Simulation summary

the aqueous cleavage of the Si-Cl bond of Si(SiH3)3-Cl (a cluster model of silicon after a halogen's etch) by HF2⁻, 1 further explicit water, etchant at 1 mol/L, associative path by DLPNO-CCSD(T)/CBS//B3LYP-D4 plus ωB97M-V/SMD solvation (remark: this method missed its lab check; with so few waters the barrier may be far off) → ΔG‡ at 25 °C (maximum rise in G from the reactants or any prior minimum) 22.7 kJ mol⁻¹, log10 of the per-bond transition state theory rate in s⁻¹ at 25 °C in 1 M etchant 8.8
organosilicate glass (SiCOH) with 25% of its bridges as Si-CH2-Si (Si32C16O48H32 model), reaction Si-O + H2S → Si-SH + H-O of one molecule with one Si-O bond, for one 1.63 Å Si–O bond selected for low transition-state energy, attacked Si coordinated by 3 O and 1 C, leaving O by 2 Si, Si–O–Si angle 138° by rev-vdW-DF2 on r2SCAN+rVV10 geometries (remark: the same calculation in r2SCAN+rVV10 missed its lab check on reaction energies; the glass is a bond-switching model) → Δ_rE relative to the infinitely separated molecule and glass, negative if exoergic 1.06 eV
an O vacancy holding one H in amorphous In2O3 (in cells of 150 atoms) by DFT-HSE06 (remark: a learned potential made the glass; not checked against measurements; in r2SCAN it would probably ionise first at most sites) → site-to-site standard deviation of the lowest H hopping barrier, metal-to-metal hops, q = +1 0.55 eV
the reaction CH3CCHCCH3* → CH3CCHCCH2* + H* on Co/Si-terminated CoSi2(110) by rev-vdW-DF2 (remark: this method missed its lab check) → E_a from the adsorbed reactant 1.06 eV
a-InGaO (In:Ga = 3:1), In atom (bonded to 5 O; 3.99 Å from the defect) at interstitial H (charge -1; as H on metal; nearest metals In at 2.0 Å, In at 2.1 Å, In at 2.1 Å, In at 2.4 Å and In at 4.0 Å) by HSE06 on r2SCAN geometries (remark: such values missed their lab check, which had only other elements; a learned potential made the glass; usually not the lowest form at this charge) → ¹¹⁵In quadrupolar coupling constant C_Q -201 MHz
rhombohedral perovskite LaAlO3, Ca substituting for La paired with H in an interstitial position, charge 0, atom: O with 1 H at 0.99 Å, 2 Al at 1.95 to 2.05 Å and 3 La at 2.55 to 2.94 Å, 1.0 Å from the defect by r2SCAN ΔSCF (remark: such values missed their lab check) → ΔE_B(O 1s) relative to the perfect crystal 2.24 eV, O 1s BE shift due to initial-state effects, relative to the perfect lattice 1.69 eV, screening contribution to the O 1s binding-energy shift with respect to the pristine crystal 0.55 eV
wurtzite ZnO(10-10) fluorinated to 11.9 F/nm², Cl atom (bonded to 2 Zn of the surface) of reacted AlMe2Cl (split into C2H6Al (on F, O and Zn) and Cl (on Zn)), adsorbed at a surface density of 0.75 × 10¹⁴ per cm² by HSE06 ΔSCF on r2SCAN+rVV10 geometries (remark: not checked against measurements; the surface is metastable, as it has a lower form; other products may be lower) → Cl 2p3/2 chemical shift referenced to Cl bonded to Al in gas-phase DMAC (dimethylaluminum chloride) 0.20 eV
tetragonal SrTiO3, Ru substituting for Ti, spin magnetic moments of 2 and 1 μB in charge states 0 and -1, respectively by DFT-HSE06 (remark: depends on the cell's size; may include a distortion of the host itself; such energies were too low in their lab check) → vertical transition energy for radiative electron capture, initial charge state 0 0.19 eV, vertical excitation energy from the defect level to the CBM, initial charge state -1 1.84 eV, vertical optical emission energy, defect to valence band, charge -1 before capture 1.51 eV, vertical excitation energy from the VBM to the defect level, initial charge state 0 3.16 eV